- InH$_3$ [R$\bar{3}$c]: r2SCAN volume 12.0 Å³ per atom
- Na$_2$CN$_2$ [R$\bar{3}$m]: r2SCAN magnetic moment 0.00 μB per atom
- Ni$_4$Be$_5$Si$_2$ [P$\bar{3}$m1]: PBEsol density 5.24 g/cm3, decomposition energy (negative if stable) 26 meV atom⁻¹, total density of states (TDOS) at E$_F$ 0.28 per eV per atom
- Ni$_5$Pd$_3$O$_{12}$ [R3]: Meep, on r2SCAN+U with the gap of HSE06 WGP extinction ratio at 365 nm 28.5 dB, transmittance of the wire-grid polariser at a wavelength of 365 nm 64 %
- Ca3YMg2C6P4 [P3m1]: r2SCAN bulk modulus K 85 GPa
- TlGeTaO$_5$ [Pna2$_1$]: r2SCAN density 7.10 g/cm3, decomposition energy (negative if stable) -15 meV atom⁻¹, atomisation energy per atom 5.76 eV atom⁻¹
- Si$_3$C$_2$ [R3m]: r2SCAN+rVV10 volume 11.6 Å³ per atom
- TlGaF$_6$ [R$\bar{3}$]: r2SCAN high-frequency dielectric constant ε$_∞$ (r2SCAN) 2.55
- LaGdCuO$_4$ [Pbcm]: r2SCAN+U site magnetic moment (max.) 6.84 μB, net magnetization 0.00 T, energy of the lowest non-ferromagnetic order relative to the ferromagnetic state -92 meV per magnetic atom
- Li$_3$CdZn$_2$In$_3$As$_3$P$_3$ [Pmm2]: r2SCAN, without spin-orbit coupling average electron effective mass 0.08 m₀
- chalcopyrite GaAlAs$_2$ (211) surface: r2SCAN+rVV10 γ$_{surf}$ 1.07 J/m²
- Cd$_6$TeO$_6$F$_6$ [R$\bar{3}$]: r2SCAN E$_f$ -1.86 eV atom⁻¹
- RbKTa$_2$O$_6$ [R3m]: a fit to the RPA's screening (on r2SCAN's bands) screening parameter 1.41 Å⁻¹
- BiTeCl [P6$_3$mc]: HSE06 density of states effective mass for electrons m$_{de}$ with the HSE06 hybrid functional 0.35 m₀, n-type Fermi surface complexity factor N$_v$*K* from HSE06 1.6, smallest principal electron effective mass (HSE06) 0.19 m₀, maximum eigenvalue of the electron effective mass tensor at the HSE06 level 0.98 m₀, smallest HSE06 direct gap between the first and second conduction bands near the band edge 0.11 eV, assured n-type complexity factor calculated with the HSE06 hybrid functional 1.6
- SrCu$_2$Al$_2$Si [Cmmm]: PBEsol G 55 GPa, Young's modulus 137 GPa
- Na3GaV2O4 [C2/m]: r2SCAN bulk modulus K 84 GPa